DFT results

DD-PBE0 on HSE06 geometries predicts that Ta on Si's site in 4H-SiC (space group P63mc) (4H polytype, charge -1, spin 1, on the quasi-cubic site of Si, about C3v symmetry, nucleus: C with 3 Si at 1.86 Å and 1 Ta at 2.21 Å, 2.21 Å from the atom with the most spin) has a ¹³C isotropic hyperfine parameter a_iso of -11.8 MHz, a b(¹³C) (where A∥ = a + 2b) of -0.13 MHz and an integrated spin magnetization in the atom's Voronoi volume of 0.046 electrons. PBEsol on HSE06 geometries predicts that Tc on C's site in C (space group Fd-3m) (charge +1, spin 1, about Td symmetry, nucleus: C with 3 C at 1.51 Å and 1 Tc at 1.84 Å, 1.84 Å from the atom with the most spin, mean of 4 alike) has a ¹³C isotropic hyperfine parameter a_iso of -10.1 MHz, a b(¹³C) (where A∥ = a + 2b) of 0.07 MHz and an integrated spin magnetization in the atom's Voronoi volume of 0.031 electrons.